At the r²SCAN level, CuIrGd (space group Pnma, #62) shows a bulk modulus of 129 GPa. At the r²SCAN level, the (11-20) face of In4Pt4Y (space group P63/mmc, #194) shows a surface energy of 1.1 J/m². At the r²SCAN level, ThTi2O6 (thorium titanate) (space group C2/c, #15) shows a shear modulus of 73 GPa and a Young's modulus of 193 GPa. At the r²SCAN level, In8RuP7F48 (space group P-1, #2) (remark: the magnetic order is undecided) shows a net moment of 0.0 μB per atom. At the r²SCAN+rVV10 level, the (100) face of PbMgCa (space group Pnma, #62) shows a work function of 2.3 eV. At the a hydrogen-like model (on r²SCAN's band mass) level, Li at an interstitial site in Ga2Sr3O6 (space group I4/mmm, #139) (remark: a hydrogen-like estimate) shows a defect's donor level, below the conduction-band bottom of 0.02 eV and a defect's deepest level, from the nearer band edge of 0.02 eV. According to r²SCAN, AuBi2 (space group C2/c) has an energy of formation of 0.0 eV per atom. At the r²SCAN+rVV10 level, the (111) surface of LiScSb (space group P4/nmm) shows a work function of 3.8 eV. According to r²SCAN, the (100) surface of Ti6In2O (space group C2/m) has a work function of 4.3 eV. According to r²SCAN, Sc7Pd2Te2 (space group Imm2) (remark: the magnetic order is undecided) has a net moment of 0.1 μB per atom. At the r²SCAN+rVV10 level, InTiHfN (space group P-3m1, #164) shows a density of 9.56 g/cm³, an energy above competing phases of 15 meV/atom, a cohesive energy of 5.97 eV/atom and a states at Fermi level of 0.40 per eV per atom. According to r²SCAN, the (321) surface of Ce3Te4 (space group I-43d) has a surface energy of 0.5 J/m². According to HSE06, Sc3InS6 (space group R3) has a volume of 21 Å³ per atom. According to r²SCAN, the (01-12) surface of Li3GdP2 (space group P-3m1) has a surface energy of 0.8 J/m². According to r²SCAN, Ni9Li13O22 (space group P-1, #2) has an energy of formation of -1.6 eV per atom. According to r²SCAN, Sc2Rh5Si (space group Pbam) has a density of 9.06 g/cm³, an energy above competing phases of -34 meV/atom, a cohesive energy of 5.92 eV/atom and a states at Fermi level of 0.51 per eV per atom. At the r²SCAN+rVV10 level, ZnK2Te2 (space group Ibam, #72) shows a volume of 35 Å³ per atom. At the r²SCAN+rVV10 level, the (130) face of ordered ZnTe0.8Se0.2 (space group I-4, #82) shows a surface energy of 0.6 J/m². At the HSE06 level, In15ZrAs16 (space group I-42m, #121) shows a calculated band gap of 0.0 eV. According to r²SCAN+rVV10, the (01-12) face of MgLi4 (space group R-3m, #166) has a surface energy of 0.6 J/m². At the r²SCAN level, Ru16Ba7RbO48 (space group P-31m, #162) shows a largest atomic moment of 1.35 μB, a magnetisation of 0.00 T and a size of the spin polarisation at Fermi level of 0.00 %. According to r²SCAN+U, a neutral vanadium-site vacancy in ZnV2O6 (zinc metavanadate) (space group C2/c, #15) (vanadium chemical potential at its upper limit) has a defect formation energy of 10.6 eV. At the r²SCAN level, A-site-ordered perovskite ThMn4Cu3O12 shows a bulk modulus of 223 GPa. At the r²SCAN level, a neutral O-site vacancy in baddeleyite-type hafnium oxide (oxygen chemical potential at its upper limit) shows a defect formation energy of 6.8 eV. At the HSE06 level, Ba4TbO10B3 (space group Cm, #8) (remark: 4f levels left out) shows a calculated band gap of 5.5 eV. According to an optimally tuned hybrid (PBE-based, with a spin-orbit correction), Lu4Te4O26S4 (space group P-1, #2) has a calculated excess of the least direct gap over the band gap, by the optimally tuned hybrid of 0.00 eV. According to r²SCAN, ZnRhSc (space group Cmcm, #63) has an energy of formation of -0.8 eV per atom. At the r²SCAN+U level, MgNiMnO4 (space group P4122) shows an energy of formation of -2.1 eV per atom. At the a learned potential (on structures that it relaxed and DFT didn't) level, SrY2O4 (space group Pnma) (ion: H, by: interstitial, directions: 3) (remark: here with no correction for the supercell's size) shows a migration barrier for interstitial H in all three directions, by a learned potential of 0.882 eV. According to a hydrogen-like model (on r²SCAN's band mass), interstitial Li in rock-salt BaO (space group Fm-3m) (remark: a hydrogen-like estimate) has a defect's donor level, below the conduction-band bottom of 0.00 eV and a defect's deepest level, from the nearer band edge of 0.00 eV. At the HSE06 level, LuAlB2O6 (space group R-3, #148) shows a net moment of 0.0 μB per atom. According to r²SCANh, Sc24In7SbS48 (space group R3) has a net moment of 0.0 μB per atom.